Simulation summary

Zr at the Ru(0001)/TiN(111) coincidence interface with N-terminated TiN, one solute atom per 1.01 nm², matched at 16:13 surface cells, rotated by 13.9°, TiN strained by 0.3% and 0.3%; RPBE (remark: the same calculation in r2SCAN missed its lab check; an idealized interface, with no sites tried inside the TiN); Rice-Wang change in cleavage work per impurity atom (negative when embrittling), impurity left on the TiN side of the cleaved interface: -0.75 eV
O at the Σ11 (113)[1-10] symmetric tilt grain boundary in fcc Au, one solute atom per 0.71 nm²; PBEsol (remark: only its sign in r2SCAN was checked against measurements); ΔW_sep per solute atom (Rice-Wang), solute at the most stable site of either fracture surface, negative for embrittlement: -1.20 eV
interstitial H at the metastable form of the coincidence interface of C54 TiSi2(001) with N-terminated wurtzite AlN(000-1), one solute atom per 0.79 nm², matched at 4:9 surface cells, rotated by 0.1°, AlN strained by 2.5% and 1.9%, with a the shortest axis and c the longest; PBEsol (remark: the same calculation in r2SCAN missed its lab check; an idealized interface, with no sites tried inside the AlN; the clean interface may be only metastable; the conductor would break within itself first; the fracture surfaces are metastable); Rice-Wang change in cleavage work per impurity atom (negative when embrittling), impurity left on the TiSi₂ side of the cleaved interface: -0.30 eV
Ni replacing Sc at the coincidence interface between Al₃Sc(111) and Ti(0001), one solute atom per 0.87 nm², matched at 1:4 surface cells, rotated by 0°, Ti strained by -1.6% and -1.6%; r²SCAN (remark: this method missed its lab check; an idealized interface, with no sites tried inside the Ti; the conductor would break within itself first); Δ(2γ_int) per solute atom in the Rice-Wang model, solute on the Ti fracture surface (negative = embrittling): 1.94 eV; segregation-induced change in ideal work of fracture per unit area, solute ending up on the Ti fracture surface: 0.36 J/m2
In at the fcc Cu Σ7 (321)[1̄11] symmetric tilt GB, one solute atom per 0.96 nm²; PBEsol (remark: only its sign in r2SCAN was checked against measurements); ΔW_sep per solute atom (Rice-Wang), solute at the most stable site of either fracture surface, negative for embrittlement: -0.52 eV
Mo occupying a Ni site at the coincidence-site-lattice Σ5 (310)[001] symmetric tilt boundary in fluorite NiSi₂, one solute atom per 0.92 nm²; PBEsol (remark: not checked against measurements; may depend strongly on the coverage; the fracture surfaces are metastable; the cut leaves faces that lie above the crystal's plain ones); ΔW_sep per solute atom (Rice-Wang), solute at the most stable site of either fracture surface, negative for embrittlement: -0.23 eV
solute Bi at a Σ = 3 (110) twist boundary in BCC Mo, one solute atom per 0.84 nm²; r²SCAN (remark: only its sign was checked against measurements); effect of solute on work of separation, per solute atom, Rice-Wang (positive = cohesion-enhancing, negative = embrittling), without solute rearrangement to other surface sites: -3.59 eV; solute-induced change in work of separation, without solute migration to a more stable surface site: -0.68 J/m2
Mn at the coincidence interface of Ru(0001) with N-terminated WC-type TaN(0001), one solute atom per 1.01 nm², matched at 16:13 surface cells, rotated by 13.9°, TaN strained by 2.2% and 2.2%; r²SCAN (remark: this method missed its lab check; an idealized interface, with no sites tried inside the TaN; the fracture surfaces are metastable); Δ(2γ_int) per solute atom in the Rice-Wang model, solute on the Ru fracture surface (negative = embrittling): 0.45 eV; segregation-induced change in ideal work of fracture per unit area, solute ending up on the Ru fracture surface: 0.07 J/m2
Mg at the fcc Ir Σ7 (321)[1̄11] symmetric tilt GB, one solute atom per 0.83 nm²; r²SCAN (remark: only its sign was checked against measurements); ΔW_sep per solute atom (Rice-Wang), solute at the most stable site of either fracture surface, negative for embrittlement: -1.45 eV; ΔW_sep (solute at its lowest-energy fracture-surface site): -0.28 J/m2
Ag substituted on the Co sublattice at the Si-terminated CoSi₂(111) ‖ Ta-terminated WC-type TaN(0001) coincidence interface, one solute atom per 0.86 nm², matched at 7:12 surface cells, rotated by 10.9°, TaN strained by -2.2% and -2.2%; RPBE (remark: the same calculation in r2SCAN missed its lab check; an idealized interface, with no sites tried inside the TaN; the conductor would break within itself first); Rice-Wang change in cleavage work per impurity atom (negative when embrittling), impurity left on the TaN side of the cleaved interface: -1.12 eV
La at the coincidence interface of Mo(110) with Al-terminated α-Al2O3(0001), one solute atom per 0.77 nm², matched at 11:4 surface cells, rotated by 7.1°, Al2O3 strained by 2.4% and -3.9%; RPBE (remark: the same calculation in r2SCAN missed its lab check; an idealized interface, with no sites tried inside the Al2O3; the cell's two interfaces act on each other across the thin layer; a lower, rearranged form isn't counted); Δ(2γ_int) per solute atom in the Rice-Wang model, solute on the Mo fracture surface (negative = embrittling): -1.49 eV
Ta_Ti at the coincidence-site interface between C54 TiSi₂(001) and 3C-SiC(111) terminated by Si, one solute atom per 0.59 nm², matched at 3:7 surface cells, rotated by 10.7°, SiC strained by 1.6% and 1%, with a the shortest axis and c the longest; r²SCAN (remark: this method missed its lab check; an idealized interface, with no sites tried inside the SiC); Rice-Wang change in cleavage work per impurity atom (negative when embrittling), impurity left on the TiSi₂ side of the cleaved interface: 0.01 eV; W_sep(segregated) − W_sep(clean) per unit area, solute on the TiSi₂ fracture surface: 0.00 J/m2
Zn segregated to the coincidence interface between Mo(110) and body-centered cubic Ta(110), one solute atom per 0.63 nm², matched at 9:8 surface cells, rotated by 19.5°, Ta strained by 1.1% and 1.1%; PBEsol (remark: the same calculation in r2SCAN missed its lab check; an idealized interface, with no sites tried inside the Ta; an atom of the conductor has entered the other material); Δ(2γ_int) per solute atom in the Rice-Wang model, solute on the Mo fracture surface (negative = embrittling): -1.56 eV
Cu-for-Si substitution at the commensurate tetragonal MoSi₂(110)/bcc Ta(110) interface, one solute atom per 1.06 nm², matched at 3:7 surface cells, rotated by 24.7°, Ta strained by 1.4% and -3.1%; RPBE (remark: the same calculation in r2SCAN missed its lab check; an idealized interface, with no sites tried inside the Ta; the conductor would break within itself first); Rice-Wang change in cleavage work per impurity atom (negative when embrittling), impurity left on the MoSi₂ side of the cleaved interface: -0.75 eV
gallium segregated at the Mo(110)∥TiN(001) coincidence interface, one solute atom per 0.84 nm², matched at 12:10 surface cells, rotated by 26.2°, TiN strained by -1.9% and -4.1%; PBEsol (remark: the same calculation in r2SCAN missed its lab check; an idealized interface, with no sites tried inside the TiN; the fracture surfaces are metastable); Rice-Wang change in cleavage work per impurity atom (negative when embrittling), impurity left on the TiN side of the cleaved interface: 1.86 eV
arsenic substituted on an Si site at the coincidence interface of tetragonal MoSi₂(110) with TiN(001), one solute atom per 1.06 nm², matched at 6:12 surface cells, rotated by 1.7°, TiN strained by 2.7% and -3.8%; RPBE (remark: the same calculation in r2SCAN missed its lab check; an idealized interface, with no sites tried inside the TiN); Rice-Wang change in cleavage work per impurity atom (negative when embrittling), impurity left on the MoSi₂ side of the cleaved interface: -0.31 eV